{"formula": "amorphous Ga2O3", "case": "O atom (neighbours Ga at 1.90 Å (which has 4 O), Ga at 2.00 Å (4 O), Ga at 2.12 Å (4 O), Ga at 2.14 Å (5 O); 2.28 Å from the defect) at an O vacancy (charge 0; the missing O was bonded to 3 Ga; nearest metals Ga at 1.5 Å, Ga at 1.7 Å, Ga at 2.0 Å, Ga at 2.8 Å and Ga at 3.1 Å)", "xc": "HSE06 on r2SCAN geometries", "remark": "such values missed their lab check; a learned potential made the glass", "NQCC C_Q for ¹⁷O [MHz]": -3.89, "η (EFG)": 0.22}
{"formula": "rhombohedral Sb₂Te₃", "sg": "R-3m, #166", "case": "fluorine at the tellurium position (F_Te), on the 3a site with 6 Sb neighbours at a mean 3.16 Å", "xc": "HSE06", "remark": "an unsure finite-size correction; spin-orbit coupling matters here, and is left out; this method missed its lab check", "(+/−) charge transition level above the VBM [eV]": 0.24, "(+/−) charge transition level below the CBM [eV]": 0.19}
{"formula": "rearranged surface-fluorinated rutile TiO₂(110) slab (terminal F_t and bridging F_br) with HF adsorbed at an areal density of 5.2 nm⁻²", "case": "1.15 nm² cell", "xc": "r2SCAN+rVV10", "remark": "a rebuilt layer, which a real surface needn't reach; from a provisional projection; sensitive to the slab's thickness", "initial-state average ICOHP of the back bonds to Ti left unbroken, for surface O that gains 1 added H neighbors [eV]": -3.32, "mean ICOHP of the intact O–Ti back bonds after modification, for surface O bonded to 1 added H [eV]": -3.73}
{"formula": "loss of one H atom from adsorbed AlH(CH₃)F to the Al/Rh-terminated RhAl(110) surface, leaving Al(CH₃)F* and H*", "xc": "RPBE//rev-vdW-DF2", "reaction barrier measured from the adsorbed reactant [eV]": 0.05, "transition-state energy relative to the gas-phase reactant [eV]": -2.00}
{"formula": "amorphous Si3N4 with 4.3 NH2 and 4.3 NH per nm²", "case": "reaction [C6H5S]* + Mo(CO)6 → [C6H5S]Mo(CO)5* + CO at a full inhibitor layer of benzenethiol (bound by PhSH + NH2* → C6H5S* + NH3; 3.4 per nm²), less one molecule per cell,, 1.16 nm² cell, gas at 10 Pa", "xc": "transition-state theory on HSE06-D3(BJ)//r2SCAN+rVV10", "remark": "not checked against measurements; from a constrained structure, not a true saddle; its edge-sharing tetrahedra may be unusually reactive; one patch of a glass that a learned potential made; the slab has a lower form; with estimated vibrations", "base-10 logarithm of the per-site net rate in s⁻¹ at 150 °C, assuming no competing reactions": -22.7, "base-10 logarithm of the per-site net rate in s⁻¹ at 250 °C, assuming no competing reactions": -18.5, "base-10 logarithm of the per-site net rate in s⁻¹ at 350 °C, assuming no competing reactions": -15.7}
{"formula": "Pca2_1 HfO₂:(La,Al) with 3.12% La and 3.12% Al on the cation sublattice and 1.56% charge-compensating V_O on the O sublattice", "case": "stress-free, one quasi-random Hf30LaAlO63 cell, uniform polarization reversal with oxygen crossing the cation planes, through Pbcm", "xc": "HSE06 on r2SCAN+rVV10 geometries", "remark": "not checked against measurements", "ΔEsw (switching barrier) [meV per formula unit]": 178.3}
{"formula": "Si(111) with every top Si atom bearing a single H", "case": "etch step (*Si)SiF3 + HF(g) → *SiH + SiF4(g) (HF breaking the last Si-Si back bond), 1.15 nm² cell", "xc": "rev-vdW-DF2//r2SCAN+rVV10", "remark": "not checked against measurements", "ΔE_ads before reaction (negative if bound) [eV]": -0.20, "ΔEr from isolated reactants to desorbed products [eV]": -1.09, "final-state energy before desorption, relative to the separated reactants [eV]": -1.19, "product desorption energy [eV]": 0.10}
{"formula": "a single Ti adatom on TiN(111), with a full layer of O in the places of the next N", "case": "unreacted with the surface", "xc": "RPBE", "remark": "the same calculation in r2SCAN+rVV10 missed its lab check; an idealized termination", "adatom binding energy Eb, free-atom reference (positive = bound) [eV]": 5.13}
{"formula": "gaseous ReO2Me⁺", "case": "doublet, cation of: methyldioxorhenium", "xc": "ωB97X-D3(BJ)", "Re(center)–O(ligand) distance [Å]": 1.655, "distance between Re and C [Å]": 2.025, "θ_C-Re-O [degrees]": 108, "O–Re–O angle [degrees]": 110}
{"formula": "interstitial Ba in a-SiCN:H with 39 at.% H", "case": "charge 0, mean over cells", "xc": "r²SCAN", "remark": "the glass is a bond-switching model", "Bader charge of Ba in the initial state of the migration [e]": 1.53, "total magnetisation at the starting point of the migration path [Bohr magnetons]": 0, "distance between Ba and the closest neighboring atom in the initial configuration for migration [Å]": 2.53, "host strain energy at the start of the migration path [eV]": 4.49}
{"formula": "the gas-phase ion-pair formation e⁻ + WCl4(NH2) → WCl3(NH2)⁺ + Cl⁻ + e⁻", "xc": "PBE0-D3(BJ)//ωB97X-D3(BJ)", "remark": "not checked against measurements", "reaction threshold energy from thermochemistry at 0 K [eV]": 7.17}
{"formula": "amorphous In-Ga-Zn-O (In:Ga:Zn = 1:3:6)", "case": "O atom (neighbours Ga at 1.85 Å (which has 4 O), Zn at 1.97 Å (5 O), Zn at 1.99 Å (4 O), Zn at 2.19 Å (5 O); 2.39 Å from the defect) at interstitial H (charge 0; as H on metal; nearest metals Zn at 1.8 Å, Zn at 2.4 Å, Ga at 2.7 Å, Ga at 2.8 Å and In at 3.3 Å)", "xc": "LAK on r2SCAN geometries", "remark": "a learned potential made the glass; the structure isn't a minimum in HSE06; this form is never the stable one in HSE06", "isotropic hyperfine interaction constant of the ¹⁷O nucleus [MHz]": -56.2, "smallest-magnitude principal value of the ¹⁷O hyperfine tensor [MHz]": -38.0, "intermediate-magnitude principal value of the ¹⁷O hyperfine tensor [MHz]": -38.5, "oxygen-17 principal hyperfine parameter A of largest magnitude [MHz]": -92.1}
{"formula": "C-decorated Σ5 (310)[001] symmetric tilt GB in face-centred cubic Cu", "case": "interstitial, 4.95 solute atoms per nm²", "xc": "LAK + Landauer transport", "remark": "the same calculation in r2SCAN missed its lab check on pure metals' clean boundaries", "RA_doped − RA_clean [fΩ m²]": 0.589, "RA [fΩ m²]": 0.747, "average probability of electron reflection [%]": 46.0, "G/A (Landauer) [×10¹⁵ S/m²]": 0.6161}
{"formula": "Ta- and N-doped o-HfO₂ (Pca2₁), Ta on 3.12% of cation sites and N on 1.56% of anion sites", "case": "stress-free, one quasi-random Hf31TaO63N cell, uniform polarization reversal with the polar and spacer layers swapping roles", "xc": "PBEsol", "remark": "the same calculation in r2SCAN+rVV10 missed its lab check; another path to the same state is lower; real films switch at far lower fields", "ideal coercive field from the steepest point of the switching energy profile, forward [MV/cm]": 15.6, "intrinsic coercive field from max. dE/dP along the path, backward switching [MV/cm]": 15.5}
{"formula": "isolated slab with 8 metal-atom layers built from bulk P21/c ZrO₂ in the (110) orientation", "case": "with 1 HF taken up on each face per 39 Å² cell", "xc": "one-shot HSE06 on r2SCAN+rVV10 orbitals and geometries", "remark": "not checked against measurements; sensitive to the arrangement of H", "ionisation energy change ΔIE from the bare film (bulk band-edge reference, two-face average) [eV]": 1.57}
{"formula": "aqueous-phase scission of the Si-O linkage by OH⁻ in the Si(OSiH₃)(CH₃)₂-OSiH₃ cluster representing an organosilicate low-κ dielectric", "case": "3 further explicit waters, etchant at 1 mol/L, associative path", "xc": "ωB97M-V/C-PCM//B3LYP-D4", "remark": "this method missed its lab check", "G_rel of the reactant complex (RC) at 25 °C, with the infinitely separated reactants set to zero [kJ/mol]": 43.2, "G(TS1) − G(separated reactants) for Si–O formation at 25 °C [kJ/mol]": 60.7, "ΔG(INT) vs. separated reactants (adduct, 25 °C) [kJ/mol]": 41.2, "Gibbs free energy change ΔG on going from the separated reactants to the second TS (Si–O scission) at 25 °C [kJ/mol]": 51.3, "relative Gibbs energy of the post-reaction complex (25 °C, separated reactants as zero) [kJ/mol]": 1.5}
{"formula": "initially bare diamond(100), with symmetric dimers (2×1), after adsorbing 19.8 F per nm²", "case": "reaction 1/2 F2(g) → F(surface), 1.01 nm² cell", "xc": "rev-vdW-DF2//r2SCAN+rVV10", "remark": "r2SCAN+rVV10 missed its lab check on metals; a rebuilt layer, which a real surface needn't reach; r2SCAN+rVV10's magnetism here may be an artefact; this coverage is unstable against its neighbours, or a lower structure was missed", "mean energy change of the reaction on going from zero to this coverage [eV]": -2.94, "mean differential reaction energy over the coverage step from 15.8 per nm² to this coverage [eV]": -0.40}
{"formula": "the aqueous cleavage of the Si-O bond of SiF-O at a corner of the cube Si8O12, whose other corners bear H (a cluster model of SiO2) by H3PO4", "case": "3 further explicit waters, etchant at 1 mol/L, associative path", "xc": "r2SCAN-D4/SMD//B3LYP-D4", "remark": "this method missed its lab check", "Gibbs energy of activation at 25 °C taken as the largest increase from the reactants or any preceding minimum [kJ/mol]": 65.5, "log10 of the pseudo-first-order Eyring rate constant per bond in s⁻¹ at 25 °C and 1 mol/L etchant": 1.3}
{"formula": "dried a-SiO₂ with strained, exposed Si sites and 1.4 free OH/nm²", "case": "reaction HfCl4 → HfCl3* + Cl* at a full inhibitor layer of butanethiol (bound by BuSH → C4H9S* + H*; 0.7 per nm²), 1.45 nm² cell", "xc": "rev-vdW-DF2//r2SCAN+rVV10", "remark": "not checked against measurements; one patch of a glass that a learned potential made; the slab has a lower form", "reaction energy to the adsorbed products, relative to the separated reactants [eV]": -0.93}
{"formula": "bcc W Σ5 (310)[001] symmetrical tilt grain boundary with F impurity", "case": "one solute atom per 0.79 nm²", "xc": "PBEsol", "remark": "only its sign in r2SCAN was checked against measurements", "Rice-Wang change in work of separation per solute atom, solute at its most stable site on either fracture surface (negative if embrittling) [eV]": -4.15}
{"formula": "amorphous indium gallium oxide with an atomic In:Ga ratio of 2:1", "case": "O atom (neighbours Ga at 1.89 Å (which has 4 O), Ga at 1.94 Å (4 O), In at 2.39 Å (6 O); 3.24 Å from the defect) at an O vacancy (charge 0; the missing O was bonded to 1 In and 2 Ga; nearest metals In at 1.7 Å, Ga at 1.8 Å, Ga at 2.5 Å, Ga at 3.3 Å and In at 3.4 Å)", "xc": "LAK on r2SCAN geometries", "remark": "such values missed their lab check; a learned potential made the glass; includes a lasting rearrangement of the glass", "NQCC C_Q for ¹⁷O [MHz]": -4.11, "η (EFG)": 0.86}
{"formula": "gas-phase reaction BH2(NiPr2) → BH2 + NiPr2", "xc": "a collision-limit estimate on ωB97M-V//PBE0-D3(BJ)", "remark": "not checked against measurements", "log10 of an upper bound on the high-pressure rate constant in s⁻¹ at 200 °C": -41.2, "log10 of an upper bound on the high-pressure rate constant in s⁻¹ at 300 °C": -30.6, "log10 of an upper bound on the high-pressure rate constant in s⁻¹ at 400 °C": -23.2}
{"formula": "hexagonal SrNi₃Ge₂", "sg": "P6₃/mmc, #194", "case": "(11-20) top surface, current along [1-100], single crystal with fully diffuse surfaces", "xc": "r2SCAN + a Boltzmann size-effect model", "remark": "not checked against measurements; its bulk resistivity comes from a calculation that missed its lab check", "ρ_film (5 nm, 295 K) [μΩ cm]": 16.3, "ρ_film (10 nm, 295 K) [μΩ cm]": 12.7, "ρ_film (20 nm, 295 K) [μΩ cm]": 10.6}
{"formula": "Al₂O₃ film on a cation-terminated (001) In₀.₅Ga₀.₅As substrate", "case": "Al atom (bonded to 4 O at 1.79 to 1.84 Å; 2.2 Å from the defect's centre; 4.6 Å into the amorphous Al2O3 from the interface) at an O vacancy (charge +2; 4.5 Å into the amorphous Al2O3 from the interface) in a stack", "xc": "HSE06 ΔSCF", "remark": "atoms' shifts narrowly missed their lab check; one small model of the interface; the alloy is an ordered stand-in; the frozen core made Al's shifts 12% off in test molecules", "Al 2p BE shift vs. the same atom without the defect [eV]": 1.23}